Simulation summary

MoSi2 (I4/mmm), free-standing 2.94 nm thick (110) film, 13 atomic layers, with 5.6 O atoms/nm² adsorbed in an ordered layer on the top face, 300 K, current along [1-1-1], by projection on atomic spheres | r2SCAN meta-GGA | fraction of the ballistic conductance carried by layer 12 from the top (Mo/Si): 5.9 % | fraction of the ballistic conductance carried by layer 13 from the top (Mo/Si): 28.5 %
TiSi2 (Fddd), free-standing 1.24 nm thick (111) film, with a the shortest axis and c the longest, 20 atomic layers, both faces Si-terminated and cut 0.28 Å above the next Si layer, with 4.4 O atoms/nm² adsorbed in an ordered layer on the top face, 300 K, current along [1-10], by projection on atomic spheres | r2SCAN meta-GGA (remark: partly reconstructed from the ideal cut) | fraction of the ballistic conductance carried by the adsorbed O atoms: 1.1 % | layer-resolved ballistic conductance fraction (layer 1 from the top, Si plane): 1.8 % | layer-resolved ballistic conductance fraction (layer 2 from the top, Si plane): 2.0 % | layer-resolved ballistic conductance fraction (layer 3 from the top, Si plane): 2.5 % | layer-resolved ballistic conductance fraction (layer 4 from the top, Ti plane): 13.2 % | layer-resolved ballistic conductance fraction (layer 5 from the top, Ti plane): 10.8 %
Rh (Fm-3m), free-standing 2.96 nm thick (110) film, 22 atomic layers, 300 K, current along [1-10], by projection on atomic spheres | r2SCAN meta-GGA (remark: magnetic here, unlike the bulk, perhaps spuriously; functionals differ widely on its moments) | relative contribution of atomic layer 1 from the top to the ballistic conductance: 4.8 % | relative contribution of atomic layer 2 from the top to the ballistic conductance: 4.6 % | relative contribution of atomic layer 3 from the top to the ballistic conductance: 4.3 % | relative contribution of atomic layer 4 from the top to the ballistic conductance: 4.8 % | relative contribution of atomic layer 5 from the top to the ballistic conductance: 4.4 % | relative contribution of atomic layer 6 from the top to the ballistic conductance: 4.4 %
ZrSi₂ (#63), suspended (010)-oriented film, 4.71 nm in thickness,, 31 atomic planes, both surfaces ending in Si 2.14 Å above the adjacent Zr plane as cut, current in the [001] direction at 300 K, from atomic-sphere projections | r2SCAN meta-GGA | layer-resolved ballistic conductance fraction (layer 1 from the top, Si plane): 8.6 % | layer-resolved ballistic conductance fraction (layer 2 from the top, Zr plane): 7.6 % | layer-resolved ballistic conductance fraction (layer 3 from the top, Si plane): 1.2 % | layer-resolved ballistic conductance fraction (layer 4 from the top, Si plane): 0.9 % | layer-resolved ballistic conductance fraction (layer 5 from the top, Zr plane): 4.2 % | layer-resolved ballistic conductance fraction (layer 6 from the top, Si plane): 1.5 %
Os (#194), suspended (112̄0)-oriented film, 3.01 nm in thickness,, 22-layer slab at 300 K, current in the [0001] direction, from site projections within atomic spheres | r2SCAN meta-GGA (remark: magnetic here, unlike the bulk, perhaps spuriously; functionals differ widely on its moments) | relative contribution of atomic layer 7 from the top to the ballistic conductance: 4.3 % | relative contribution of atomic layer 8 from the top to the ballistic conductance: 4.4 % | relative contribution of atomic layer 9 from the top to the ballistic conductance: 4.5 % | relative contribution of atomic layer 10 from the top to the ballistic conductance: 4.4 % | relative contribution of atomic layer 11 from the top to the ballistic conductance: 4.6 %
CuAl₂ (#140), suspended (101)-oriented film, 1.12 nm in thickness,, 18-atomic-layer slab, Al-terminated on both sides, unrelaxed spacing of 0.34 Å to the subsurface Cu layer, ordered N adlayer (4.3 atoms/nm²) on the top surface, T = 300 K, transport along [11̄1̄], projected onto atomic spheres | r2SCAN meta-GGA (remark: partly reconstructed from the ideal cut) | layer-resolved ballistic conductance fraction (layer 12 from the top, Al plane): 3.5 % | layer-resolved ballistic conductance fraction (layer 13 from the top, Al plane): 3.4 % | layer-resolved ballistic conductance fraction (layer 14 from the top, Cu plane): 9.2 % | layer-resolved ballistic conductance fraction (layer 15 from the top, Al plane): 3.4 % | layer-resolved ballistic conductance fraction (layer 16 from the top, Al plane): 3.0 % | layer-resolved ballistic conductance fraction (layer 17 from the top, Cu plane): 8.4 %
Ni (#225), suspended (111)-oriented film, 1.4 nm in thickness,, 7-layer slab at 300 K, current in the [101̄] direction, from site projections within atomic spheres | DFT (PBEsol) | relative contribution of atomic layer 1 from the top to the ballistic conductance: 15.2 % | relative contribution of atomic layer 2 from the top to the ballistic conductance: 14.0 % | relative contribution of atomic layer 3 from the top to the ballistic conductance: 13.7 % | relative contribution of atomic layer 4 from the top to the ballistic conductance: 14.2 %
CoSi (#198), suspended (100)-oriented film, 1.75 nm in thickness,, 32 atomic planes, top and bottom Co/Si-terminated and truncated 0.87 Å above the next Co/Si plane, ordered H adatoms on the top face at a coverage of 5.2 nm⁻², 300 K, in-plane transport along the better-conducting <100> axis, site-projected within atomic spheres | r2SCAN meta-GGA (remark: magnetic here, unlike the bulk, perhaps spuriously; functionals differ widely on its moments) | layer-resolved ballistic conductance fraction (layer 12 from the top, Co plane): 4.2 % | layer-resolved ballistic conductance fraction (layer 13 from the top, Co plane): 3.2 % | layer-resolved ballistic conductance fraction (layer 14 from the top, Si plane): 0.2 % | layer-resolved ballistic conductance fraction (layer 15 from the top, Si plane): 0.1 % | layer-resolved ballistic conductance fraction (layer 16 from the top, Co plane): 3.3 % | layer-resolved ballistic conductance fraction (layer 17 from the top, Co plane): 2.9 %